Simulation summary

[TPSS] TiMo3CN3 in P3m1, No. 156: mean density of states in a window of roughly ±0.4 eV centred on E_F = 0.447 states/eV per atom
[DFT-PBE] ordered Ti0.5Hf0.5O2 in Pmn21, No. 31: average volume per atom = 19 A^3/atom